Simulation summary

Cd₂MgTe₃ in Pm / DFT (PBEsol) / E_form -0.5 eV/atom
ZnNb₅ in P-62m / DFT (r2SCAN) / E_form 0.2 eV/atom
In₃P₂N in I-4m2 / PET-OMat-S (machine-learned potential) / E_form 0.0 eV/atom
BeLiP in P-6m2 / DFT (PBEsol) / E_form -0.5 eV/atom
MgNaN in Ama2 / vdW-DF3-opt1 / E_form -0.1 eV/atom
MoWVSi₆ in Fmm2 / PET-MAD-S 1.6 (machine-learned potential) / E_form -0.4 eV/atom
CdLiP in P6₃mc / revTPSS (remark: doubtful: it includes the strain energy of another functional's geometry) / E_form -0.4 eV/atom
Ba2MnO3 in Immm / DFT (r2SCAN) / E_form -2.6 eV/atom
GaBr₂I in C2/m / DFT (LDA) / E_form -1.0 eV/atom
CdPb₃Se₄ in C2/m / DFT (LDA) / E_form -0.5 eV/atom
Ga4BSb5 in R3m / optB86b-vdW (remark: doubtful: it includes the strain energy of another functional's geometry) / E_form 0.1 eV/atom
CuScSe₂ in P-3m1 / DFT (PBEsol) / E_form -1.1 eV/atom